First-principles data

| formula | space group | case | theory | remark | result |
|---|---|---|---|---|---|
| the gas-phase dissociative ionization e⁻ + Se(OH) → Se + OH⁺ + 2 e⁻ | - | - | PBE0-D3(BJ)//ωB97X-D3(BJ) | not checked against measurements | reaction threshold energy from thermochemistry at 0 K 15.78 eV |
| amorphous InGaZnO$_4$ quenched at 270 K/ps | - | Ga atom (bonded to 4 O; 3.77 Å from the defect) at an O vacancy (charge 0; the missing O was bonded to 2 In and 1 Ga; nearest metals Ga at 1.7 Å, In at 2.0 Å, In at 2.5 Å, Zn at 2.9 Å and In at 3.0 Å) | r²SCAN | not checked against measurements; a learned potential made the glass; with the core hole its sign may differ | Ga 1s binding energy shift without final-state effects, relative to the Ga average in the defect-free film -0.03 eV; initial-state chemical shift of the Ga 1s XPS binding energy from the same atom's defect-free value -0.06 eV |
| gaseous TaHF3 | - | name: trifluorohydridotantalum | r²SCAN-D4//ωB97X-D3(BJ) | not checked against measurements | vertical IE 8.47 eV; adiabatic ionisation energy 7.60 eV; VEA 0.42 eV; adiabatic electron affinity (EA_a) 1.01 eV; anion vertical electron detachment energy (VEDE) 1.82 eV |
| regular Hf-O bonding site near the all-amorphous interface of HfO$_2$ on Al$_2$O$_3$ | - | 1.3 Å into the amorphous HfO2 from interface 1, total charge 0, reaction: Hf-O + H2 → Hf-H + H-O | r²SCAN + transition-state theory with a kT/h prefactor | one path at one site in one model; the bonds that change differ from those named; not checked against measurements | zero-point-corrected log10 of the reverse reaction rate in s⁻¹ at 125 °C 4.9; zero-point-corrected log10 of the reverse reaction rate in s⁻¹ at 400 °C 8.4 |
| dried amorphous SiO2, with strained, exposed Si and 1.4 free OH per nm² | - | N atom (bonded to 2 H and N) of intact adsorbed N2H4, coverage 0.69 per nm² | r²SCAN ΔSCF on r²SCAN+rVV10 geometries | not checked against measurements; one small patch, and a learned potential made the glass; the surface is metastable, as it has a lower form | ΔBE(N 1s) vs. N bonded to 2 H and N in N$_2$H$_4$(g) 1.10 eV; initial-state contribution to the N 1s core-level shift relative to N bonded to 2 H and N in gas-phase N$_2$H$_4$ 2.12 eV; N 1s final-state shift vs. N with 2 H and one N as nearest neighbors in N$_2$H$_4$ vapor -1.02 eV |
| Mn substituting for Si at the coincidence interface of C54 TiSi2(001) with Si-terminated 3C-SiC(111) | - | one solute atom per 0.59 nm², matched at 3:7 surface cells, rotated by 10.7°, SiC strained by 1.6% and 1%, with a the shortest axis and c the longest | RPBE | the same calculation in r2SCAN missed its lab check; an idealized interface, with no sites tried inside the SiC; includes a transfer of charge that parted faces wouldn't have | change in Griffith work of interfacial separation per solute atom (Rice-Wang, negative if embrittling), solute on the SiC fracture surface 1.42 eV |
| Cu$_2$O(100) with 5.6 bridging OH per 100 Å² (model for the native oxide on copper) | - | MoCl5 adsorbed on a full inhibitor layer of butylphosphonic acid (bound by BuPO3H2 + OH* → PC4H10O3* + H2O; 5.6 per nm²), 1.43 nm² supercell | r²SCAN+rVV10 | the adsorbed precursor is ionized, so this holds only at about one per cell | minimum Cl(molecule)–H(inhibitor) distance 2.71 angstrom; height of the precursor Mo atom above the topmost heavy atom of the undisturbed layer 2.7 angstrom; Bader charge of the adsorbate -0.44 e |
| wurtzite GaN | No. 186 | Ca replacing Ga, charge state -1, free-carrier scattering neglected, directionally averaged | HSE06 (partly with r²SCAN force constants) + T-matrix and Boltzmann transport | the same calculation in r2SCAN missed its lab check on dopants that give free carriers; the defect's scattering is probably a little low | defect density required to reduce the lattice thermal conductivity by 10% at 300 K 1.1e+19 cm⁻³; defect density required to reduce the lattice thermal conductivity by 50% at 300 K 1.4e+20 cm⁻³ |
| α-Al$_2$O$_3$(0001) hydroxylated to 15.3 bridge-bonded OH per nm² | - | ordered monolayer of the silanetriol C12H28O3Si (O-H* + R-Si(OH)3 → O-Si(OH)2R* + H2O, R = dodecyl) | BEEF-vdW on rev-vdW-DF2 geometries | this kind of calculation missed its lab check; the silanes aren't cross-linked | packing density with the lower energy per molecule (3.41 vs. 5.11) 3.41 molecules/nm² |
| tBuCOOH adsorbed on TiN(111), with a full layer of NH in the places of the next N | - | intact molecule, surface coverage 1.08 nm^-2 | r²SCAN+rVV10 | an idealized termination | surface preparation energy (distortion to the adsorption geometry) 0.15 eV; E(adsorbate in adsorbed geometry) − E(relaxed free adsorbate) 0.07 eV; adsorbate-surface interaction energy E$_{int}$ at the adsorbed geometry -0.89 eV; nonlocal correlation contribution to the adsorption energy (dispersion) -0.34 eV |
| Ir(111) whose terrace holds 3.9 Cl atoms per nm² | - | etch step *IrCl3 + *Cl → IrCl4(g) (the Ir is an adatom, and takes Cl from the terrace), 1.02 nm² surface cell | r²SCAN+rVV10 | not checked against measurements; the open-shell product is less sure | max_(i<j) (E$_j$ − E$_i$) along the reaction path, including desorption 4.89 eV |
| gas-phase dissociative electron attachment e⁻ + MoOCl(NEtMe) → MoO(NEtMe) + Cl⁻ | - | - | r²SCAN-D4//ωB97X-D3(BJ) | not checked against measurements; a ground state's spin is unsure | reaction threshold energy from thermochemistry at 0 K 0.89 eV |
| baddeleyite (ZrO$_2$) | - | vacancy on the Zr sublattice, q = -3, S = 1/2, approximately C1 symmetry | HSE06 | this charge is never the stable one | net spin magnetization summed over all O sites 1.03 electrons; net spin magnetization summed over all Zr sites -0.03 electrons |
| unimolecular decomposition of the isolated Ru(CO)$_4$(PF$_3$) cation to Ru(CO)$_3$(PF$_3$) + CO⁺ | - | - | ωB97M-V//ωB97X-D3(BJ) | not checked against measurements | ΔE of dissociation at 0 K 8.15 eV |
| Si$_4$O$_5$N$_2$-covered Si(001) | - | Si atom (bonded to 1 H at 1.48 Å, 1 O at 1.76 Å and 2 Si at 2.30 to 2.39 Å; bonded to the added H; 1.8 Å into the Si from the interface) at interstitial H (charge +1; 0.9 Å into the Si from the interface) in a stack | HSE06 | one small model of the interface | q_Si (IAO, ground state) 0.45 e |
| 4H-SiC:N (P63mc, [N] = 3.0×10²¹ cm⁻³, 6.25% of C sites) | - | neutral dopants periodically arranged on quasi-cubic sites (4 Si neighbors, symmetry 3m), undoped lattice constants from r2SCAN, SOC omitted | HSE06 on r²SCAN geometries | this method missed its lab check; another form is close in energy, and other methods may prefer it | c-axis electron conductivity mass of the pristine host under equivalent rigid-band n-type doping 1.37 m₀; optical effective mass for E ⊥ c (pure host, rigid bands, equal electron count) 0.377 m₀ |